Relaxed structures from a DFT study of ZnSe (F-43m); in shear on (111) along [11-2]

They can include metastable forms, forms that only their symmetry keeps from distorting, and reference structures, such as a clean host or a free molecule. Many lattices were held, and may come from another functional.

The crystal (ZnSe), relaxed in r2SCAN with its shear strain held at 1.4% and its other strains free:
{"group": "Cm", "cell": {"a": 6.91, "b": 4.016, "c": 4.032, "beta": 125.54}, "sites": [["Se", "2a", 0.2504, 0.5, 0.2508], ["Zn", "2a", 0.4996, 0.5, 0.9992]]}

The crystal (ZnSe), relaxed in r2SCAN with its shear strain held at 3.5% and its other strains free:
{"group": "Cm", "cell": {"a": 6.865, "b": 4.029, "c": 4.067, "beta": 126.01}, "sites": [["Se", "2a", 0.2508, 0.5, 0.2515], ["Zn", "2a", 0.4992, 0.5, 0.9985]]}

The crystal (ZnSe), relaxed in r2SCAN with its shear strain held at 7% and its other strains free:
{"group": "Cm", "cell": {"a": 6.795, "b": 4.055, "c": 4.126, "beta": 126.89}, "sites": [["Se", "2a", 0.2515, 0.5, 0.2525], ["Zn", "2a", 0.4985, 0.5, 0.9975]]}

The crystal (ZnSe), relaxed in r2SCAN with its shear strain held at 10.5% and its other strains free:
{"group": "Cm", "cell": {"a": 6.731, "b": 4.081, "c": 4.185, "beta": 127.84}, "sites": [["Se", "2a", 0.2523, 0.5, 0.2534], ["Zn", "2a", 0.4977, 0.5, 0.9966]]}

The crystal (ZnSe), relaxed in r2SCAN with its shear strain held at 14% and its other strains free:
{"group": "Cm", "cell": {"a": 6.673, "b": 4.106, "c": 4.244, "beta": 128.87}, "sites": [["Se", "2a", 0.253, 0.5, 0.2542], ["Zn", "2a", 0.497, 0.5, 0.9958]]}

The crystal (ZnSe), relaxed in r2SCAN with its shear strain held at 17.5% and its other strains free:
{"group": "Cm", "cell": {"a": 6.621, "b": 4.132, "c": 4.303, "beta": 129.95}, "sites": [["Se", "2a", 0.2539, 0.5, 0.2549], ["Zn", "2a", 0.4961, 0.5, 0.9951]]}

The crystal (ZnSe), relaxed in r2SCAN with its shear strain held at 21% and its other strains free:
{"group": "Cm", "cell": {"a": 6.576, "b": 4.157, "c": 4.363, "beta": 131.08}, "sites": [["Se", "2a", 0.2548, 0.5, 0.2555], ["Zn", "2a", 0.4952, 0.5, 0.9945]]}

The crystal (ZnSe), relaxed in r2SCAN with its shear strain held at 24.5% and its other strains free:
{"group": "Cm", "cell": {"a": 6.53, "b": 4.184, "c": 4.42, "beta": 132.21}, "sites": [["Se", "2a", 0.2556, 0.5, 0.2561], ["Zn", "2a", 0.4944, 0.5, 0.9939]]}

The crystal (ZnSe), relaxed in r2SCAN with its shear strain held at 28% and its other strains free:
{"group": "Cm", "cell": {"a": 6.491, "b": 4.207, "c": 4.478, "beta": 133.35}, "sites": [["Se", "2a", 0.2565, 0.5, 0.2571], ["Zn", "2a", 0.4935, 0.5, 0.9929]]}

The crystal (ZnSe), relaxed in r2SCAN with its shear strain held at 31.5% and its other strains free:
{"group": "Cm", "cell": {"a": 6.465, "b": 4.223, "c": 4.54, "beta": 134.54}, "sites": [["Se", "2a", 0.258, 0.5, 0.2581], ["Zn", "2a", 0.492, 0.5, 0.9919]]}

The crystal (ZnSe), relaxed in r2SCAN with its shear strain held at 35% and its other strains free:
{"group": "Cm", "cell": {"a": 6.428, "b": 4.237, "c": 4.498, "beta": 134.28}, "sites": [["Se", "2a", 0.4998, 0, 0.7401], ["Zn", "2a", 0.0002, 0, 0.0099]]}

The crystal (ZnSe), relaxed in r2SCAN with its shear strain held at 38.5% and its other strains free:
{"group": "Cm", "cell": {"a": 6.39, "b": 4.246, "c": 4.392, "beta": 133.08}, "sites": [["Se", "2a", 0.4995, 0, 0.7378], ["Zn", "2a", 0.0005, 0, 0.0122]]}

The crystal (ZnSe), relaxed in r2SCAN with its shear strain held at 42% and its other strains free:
{"group": "Cm", "cell": {"a": 6.36, "b": 4.247, "c": 4.294, "beta": 131.87}, "sites": [["Se", "2a", 0.4991, 0, 0.7349], ["Zn", "2a", 0.0009, 0, 0.0151]]}

The crystal (ZnSe), relaxed in r2SCAN with its shear strain held at 45.5% and its other strains free:
{"group": "Cm", "cell": {"a": 6.339, "b": 4.239, "c": 4.203, "beta": 130.64}, "sites": [["Se", "2a", 0.4989, 0, 0.7313], ["Zn", "2a", 0.0011, 0, 0.0187]]}

The crystal (ZnSe), relaxed in r2SCAN with its shear strain held at 49% and its other strains free:
{"group": "Cm", "cell": {"a": 6.327, "b": 4.226, "c": 4.116, "beta": 129.43}, "sites": [["Se", "2a", 0.4988, 0, 0.7275], ["Zn", "2a", 0.0012, 0, 0.0225]]}

The crystal (ZnSe), relaxed in r2SCAN with its shear strain held at 52.5% and its other strains free:
{"group": "Cm", "cell": {"a": 6.324, "b": 4.196, "c": 4.04, "beta": 128.2}, "sites": [["Se", "2a", 0.4983, 0, 0.7216], ["Zn", "2a", 0.0017, 0, 0.0284]]}

The crystal (ZnSe), relaxed in r2SCAN with its shear strain held at 59.5% and its other strains free:
{"group": "Cm", "cell": {"a": 6.349, "b": 4.113, "c": 3.9, "beta": 125.88}, "sites": [["Se", "2a", 0.4971, 0, 0.7063], ["Zn", "2a", 0.0029, 0, 0.0437]]}

The crystal (ZnSe), relaxed in r2SCAN with its shear strain held at 56% and its other strains free:
{"group": "Cm", "cell": {"a": 6.331, "b": 4.161, "c": 3.966, "beta": 127.02}, "sites": [["Se", "2a", 0.4978, 0, 0.7148], ["Zn", "2a", 0.0022, 0, 0.0352]]}

The crystal (ZnSe), relaxed in PBEsol with its shear strain held at 1.4% and its other strains free:
{"group": "Cm", "cell": {"a": 6.872, "b": 3.994, "c": 4.01, "beta": 125.54}, "sites": [["Se", "2a", 0.2504, 0.5, 0.2509], ["Zn", "2a", 0.4996, 0.5, 0.9991]]}

The crystal (ZnSe), relaxed in PBEsol with its shear strain held at 3.5% and its other strains free:
{"group": "Cm", "cell": {"a": 6.828, "b": 4.008, "c": 4.045, "beta": 126.01}, "sites": [["Se", "2a", 0.2508, 0.5, 0.2515], ["Zn", "2a", 0.4992, 0.5, 0.9985]]}

The crystal (ZnSe), relaxed in PBEsol with its shear strain held at 7% and its other strains free:
{"group": "Cm", "cell": {"a": 6.757, "b": 4.033, "c": 4.103, "beta": 126.89}, "sites": [["Se", "2a", 0.2515, 0.5, 0.2526], ["Zn", "2a", 0.4985, 0.5, 0.9974]]}

The crystal (ZnSe), relaxed in PBEsol with its shear strain held at 10.5% and its other strains free:
{"group": "Cm", "cell": {"a": 6.691, "b": 4.059, "c": 4.161, "beta": 127.82}, "sites": [["Se", "2a", 0.2523, 0.5, 0.2536], ["Zn", "2a", 0.4977, 0.5, 0.9964]]}

The crystal (ZnSe), relaxed in PBEsol with its shear strain held at 14% and its other strains free:
{"group": "Cm", "cell": {"a": 6.634, "b": 4.085, "c": 4.22, "beta": 128.86}, "sites": [["Se", "2a", 0.2531, 0.5, 0.2543], ["Zn", "2a", 0.4969, 0.5, 0.9957]]}

The crystal (ZnSe), relaxed in PBEsol with its shear strain held at 17.5% and its other strains free:
{"group": "Cm", "cell": {"a": 6.582, "b": 4.111, "c": 4.278, "beta": 129.95}, "sites": [["Se", "2a", 0.254, 0.5, 0.2551], ["Zn", "2a", 0.496, 0.5, 0.9949]]}

The crystal (ZnSe), relaxed in PBEsol with its shear strain held at 21% and its other strains free:
{"group": "Cm", "cell": {"a": 6.532, "b": 4.136, "c": 4.335, "beta": 131.05}, "sites": [["Se", "2a", 0.2549, 0.5, 0.2558], ["Zn", "2a", 0.4951, 0.5, 0.9942]]}

The crystal (ZnSe), relaxed in PBEsol with its shear strain held at 24.5% and its other strains free:
{"group": "Cm", "cell": {"a": 6.49, "b": 4.162, "c": 4.393, "beta": 132.21}, "sites": [["Se", "2a", 0.2558, 0.5, 0.2565], ["Zn", "2a", 0.4942, 0.5, 0.9935]]}

The crystal (ZnSe), relaxed in PBEsol with its shear strain held at 28% and its other strains free:
{"group": "Cm", "cell": {"a": 6.45, "b": 4.185, "c": 4.45, "beta": 133.37}, "sites": [["Se", "2a", 0.2569, 0.5, 0.2574], ["Zn", "2a", 0.4931, 0.5, 0.9926]]}

The crystal (ZnSe), relaxed in PBEsol with its shear strain held at 31.5% and its other strains free:
{"group": "Cm", "cell": {"a": 6.418, "b": 4.205, "c": 4.509, "beta": 134.55}, "sites": [["Se", "2a", 0.2583, 0.5, 0.2585], ["Zn", "2a", 0.4917, 0.5, 0.9915]]}

The crystal (ZnSe), relaxed in PBEsol with its shear strain held at 35% and its other strains free:
{"group": "Cm", "cell": {"a": 6.378, "b": 4.219, "c": 4.461, "beta": 134.25}, "sites": [["Se", "2a", 0.4998, 0, 0.7397], ["Zn", "2a", 0.0002, 0, 0.0103]]}

The crystal (ZnSe), relaxed in PBEsol with its shear strain held at 38.5% and its other strains free:
{"group": "Cm", "cell": {"a": 6.337, "b": 4.229, "c": 4.354, "beta": 133.04}, "sites": [["Se", "2a", 0.4994, 0, 0.737], ["Zn", "2a", 0.0006, 0, 0.013]]}

The crystal (ZnSe), relaxed in PBEsol with its shear strain held at 42% and its other strains free:
{"group": "Cm", "cell": {"a": 6.303, "b": 4.23, "c": 4.252, "beta": 131.81}, "sites": [["Se", "2a", 0.499, 0, 0.7339], ["Zn", "2a", 0.001, 0, 0.0161]]}

The crystal (ZnSe), relaxed in PBEsol with its shear strain held at 45.5% and its other strains free:
{"group": "Cm", "cell": {"a": 6.279, "b": 4.223, "c": 4.159, "beta": 130.58}, "sites": [["Se", "2a", 0.4986, 0, 0.7299], ["Zn", "2a", 0.0014, 0, 0.0201]]}

The crystal (ZnSe), relaxed in PBEsol with its shear strain held at 52.5% and its other strains free:
{"group": "Cm", "cell": {"a": 6.26, "b": 4.17, "c": 3.989, "beta": 128.16}, "sites": [["Se", "2a", 0.498, 0, 0.7175], ["Zn", "2a", 0.002, 0, 0.0325]]}

The crystal (ZnSe), relaxed in PBEsol with its shear strain held at 56% and its other strains free:
{"group": "Cm", "cell": {"a": 6.268, "b": 4.121, "c": 3.913, "beta": 127.02}, "sites": [["Se", "2a", 0.4978, 0, 0.7084], ["Zn", "2a", 0.0022, 0, 0.0416]]}

The crystal (ZnSe), relaxed in PBEsol with its shear strain held at 49% and its other strains free:
{"group": "Cm", "cell": {"a": 6.265, "b": 4.2, "c": 4.071, "beta": 129.37}, "sites": [["Se", "2a", 0.4983, 0, 0.7242], ["Zn", "2a", 0.0017, 0, 0.0258]]}

The crystal (ZnSe), relaxed in RPBE with the lattice free:
{"group": "F-43m", "cell": {"a": 5.811}, "sites": [["Se", "4c", 0.25, 0.25, 0.25], ["Zn", "4a", 0, 0, 0]]}

The crystal (ZnSe), relaxed in RPBE with its shear strain held at 1.4% and its other strains free:
{"group": "Cm", "cell": {"a": 7.084, "b": 4.118, "c": 4.133, "beta": 125.55}, "sites": [["Se", "2a", 0.2503, 0.5, 0.2505], ["Zn", "2a", 0.4997, 0.5, 0.9995]]}

The crystal (ZnSe), relaxed in RPBE with its shear strain held at 3.5% and its other strains free:
{"group": "Cm", "cell": {"a": 7.038, "b": 4.13, "c": 4.17, "beta": 126.0}, "sites": [["Se", "2a", 0.2507, 0.5, 0.2513], ["Zn", "2a", 0.4993, 0.5, 0.9987]]}

The crystal (ZnSe), relaxed in RPBE with its shear strain held at 7% and its other strains free:
{"group": "Cm", "cell": {"a": 6.967, "b": 4.154, "c": 4.232, "beta": 126.86}, "sites": [["Se", "2a", 0.2513, 0.5, 0.2522], ["Zn", "2a", 0.4987, 0.5, 0.9978]]}

The crystal (ZnSe), relaxed in RPBE with its shear strain held at 10.5% and its other strains free:
{"group": "Cm", "cell": {"a": 6.903, "b": 4.177, "c": 4.293, "beta": 127.8}, "sites": [["Se", "2a", 0.252, 0.5, 0.2531], ["Zn", "2a", 0.498, 0.5, 0.9969]]}

The crystal (ZnSe), relaxed in RPBE with its shear strain held at 14% and its other strains free:
{"group": "Cm", "cell": {"a": 6.846, "b": 4.201, "c": 4.356, "beta": 128.81}, "sites": [["Se", "2a", 0.2527, 0.5, 0.2538], ["Zn", "2a", 0.4973, 0.5, 0.9962]]}

The crystal (ZnSe), relaxed in RPBE with its shear strain held at 17.5% and its other strains free:
{"group": "Cm", "cell": {"a": 6.797, "b": 4.224, "c": 4.418, "beta": 129.91}, "sites": [["Se", "2a", 0.2534, 0.5, 0.2543], ["Zn", "2a", 0.4966, 0.5, 0.9957]]}

The crystal (ZnSe), relaxed in RPBE with its shear strain held at 21% and its other strains free:
{"group": "Cm", "cell": {"a": 6.751, "b": 4.247, "c": 4.48, "beta": 131.0}, "sites": [["Se", "2a", 0.2542, 0.5, 0.255], ["Zn", "2a", 0.4958, 0.5, 0.995]]}

The crystal (ZnSe), relaxed in RPBE with its shear strain held at 24.5% and its other strains free:
{"group": "Cm", "cell": {"a": 6.713, "b": 4.269, "c": 4.543, "beta": 132.16}, "sites": [["Se", "2a", 0.2551, 0.5, 0.2556], ["Zn", "2a", 0.4949, 0.5, 0.9944]]}

The crystal (ZnSe), relaxed in RPBE with its shear strain held at 28% and its other strains free:
{"group": "Cm", "cell": {"a": 6.68, "b": 4.287, "c": 4.606, "beta": 133.31}, "sites": [["Se", "2a", 0.2562, 0.5, 0.2565], ["Zn", "2a", 0.4938, 0.5, 0.9935]]}

The crystal (ZnSe), relaxed in RPBE with its shear strain held at 31.5% and its other strains free:
{"group": "Cm", "cell": {"a": 6.655, "b": 4.303, "c": 4.67, "beta": 134.5}, "sites": [["Se", "2a", 0.2574, 0.5, 0.2574], ["Zn", "2a", 0.4926, 0.5, 0.9926]]}

The crystal (ZnSe), relaxed in RPBE with its shear strain held at 35% and its other strains free:
{"group": "Cm", "cell": {"a": 6.621, "b": 4.315, "c": 4.637, "beta": 134.32}, "sites": [["Se", "2a", 0.4998, 0, 0.741], ["Zn", "2a", 0.0002, 0, 0.009]]}

The crystal (ZnSe), relaxed in RPBE with its shear strain held at 38.5% and its other strains free:
{"group": "Cm", "cell": {"a": 6.582, "b": 4.321, "c": 4.531, "beta": 133.1}, "sites": [["Se", "2a", 0.4995, 0, 0.7389], ["Zn", "2a", 0.0005, 0, 0.0111]]}

The crystal (ZnSe), relaxed in RPBE with its shear strain held at 42% and its other strains free:
{"group": "Cm", "cell": {"a": 6.551, "b": 4.323, "c": 4.431, "beta": 131.88}, "sites": [["Se", "2a", 0.4993, 0, 0.7365], ["Zn", "2a", 0.0007, 0, 0.0135]]}

The crystal (ZnSe), relaxed in RPBE with its shear strain held at 45.5% and its other strains free:
{"group": "Cm", "cell": {"a": 6.529, "b": 4.318, "c": 4.339, "beta": 130.64}, "sites": [["Se", "2a", 0.499, 0, 0.7336], ["Zn", "2a", 0.001, 0, 0.0164]]}

The crystal (ZnSe), relaxed in RPBE with its shear strain held at 52.5% and its other strains free:
{"group": "Cm", "cell": {"a": 6.528, "b": 4.281, "c": 4.19, "beta": 128.19}, "sites": [["Se", "2a", 0.0057, 0.5, 0.7339], ["Zn", "2a", 0.4943, 0.5, 0.0161]]}

The crystal (ZnSe), relaxed in RPBE with its shear strain held at 49% and its other strains free:
{"group": "Cm", "cell": {"a": 6.513, "b": 4.305, "c": 4.252, "beta": 129.39}, "sites": [["Se", "2a", 0.4997, 0, 0.7311], ["Zn", "2a", 0.0003, 0, 0.0189]]}
